First-principles data

r2SCAN meta-GGA run on Sc3Ru2In3 in P31m, #157, neutral In-on-Sc antisite, 24-atom cell finished: D(E) averaged from about 0.4 eV below to about 0.4 eV above EF = 0.639 states/eV per atom